## PbAs₂S₄ [No. 62]
PBE results
CBM effective mass: 0.27 m₀

## Li₂TaAsO₆ [No. 146], (0001) biaxial strain, ε = +2.4%
PW91 results
CBM effective mass: 0.68 m₀